In2Se(001) slab [Cmcm, No. 63], thickness t = 15.0 Å by r2SCAN -> surface formation energy 0.20 J/m2
PdAg3 [P6_3/mmc, No. 194], point defect Pt_Ag, 1 in every 18 substituted by r2SCAN -> cell parameter a 5.713 Å, unit cell dimension c 4.684 Å, mean distance between the dopant and its 12 nearest neighbours 2.844 Å, ΔV/V (per-atom volumes) -0.592 %
CaF2-type NiSi2, point defect Mn_Si, 1 in every 16 substituted by BLYP (remark: doubtful: it includes the strain energy of another functional's geometry) -> ΔE_sub -0.40 eV
CuAlSe2(101) slab [P4_2/m, No. 84], thickness t = 8.3 Å by HSE06 -> ionisation energy 6.58 eV
Hf5NbN6 [R32], Ti substituting for Hf (site 2 of 2), 1 in 20 by HSE06 -> electronic DOS in a window of about ±0.4 eV centered on the Fermi energy 0.234 states/eV per atom
Y3CuAl3Ge2 [P31m, No. 157], neutral point defect V_Y, 27-atom supercell by r2SCAN+rVV10+SOC -> electronic DOS in a window of about ±0.4 eV centered on the Fermi energy 0.391 states/eV per atom
Al6As5Sb [Pm, No. 6], neutral point defect V_As (site 2 of 5), 24-atom supercell by MGGAC -> cell spin magnetic moment 0.931 Bohr magnetons, largest on-site spin moment 0.087 Bohr magnetons
VB3 [C2/m] by HSE06 -> electronic DOS in a window of about ±0.4 eV centered on the Fermi energy 0.138 states/eV per atom
Ta3W2Mo3(100) slab [Immm, No. 71], thickness t = 8.0 Å by BLYP (remark: doubtful: it includes the strain energy of another functional's geometry) -> surface formation energy 2.91 J/m2
Y4Ru2Ag, (0001)-cut slab, about 8 Å thick, orientation given in the ordered crystal's axes, with lanthanum in place of the outermost yttrium by r2SCAN -> electronic DOS in a window of about ±0.2 eV centered on the Fermi energy 0.492 states/eV per atom
MgTi4O8(001) slab [F-43m, No. 216], thickness t = 12.6 Å by PBEsol -> electronic DOS in a window of about ±0.2 eV centered on the Fermi energy 0.394 states/eV per atom
Na5InO4(100) slab [Pmmn, No. 59], thickness t = 11.0 Å by MACE-MPA-0 (machine-learned potential) -> surface formation energy 0.77 J/m2